Simulation summary

With DFT-HSE06, we obtain for tantalum substituting for hafnium complexed with silicon substituting for hafnium (Ta<sub>Hf</sub>–Si<sub>Hf</sub>) in monoclinic HfO<sub>2</sub> (charge 0, spin 1/2, about C1 symmetry, nucleus: O with 1 Si at 1.67 Å and 2 Hf at 2.13 to 2.18 Å, 1.67 Å from the atom with the most spin) a ¹⁷O Fermi contact term of -67.3 MHz, an anisotropic ¹⁷O hyperfine coupling constant b (A∥ = a + 2b) of -8.93 MHz, a C<sub>Q</sub>(¹⁷O) of -3.29 MHz, an asymmetry parameter of the electric-field-gradient (EFG) tensor of 0.65, an integrated spin magnetization in the atom's Voronoi volume of 0.056 electrons and a l = 0 projected spin population in the atom's PAW sphere of 0.007 electrons.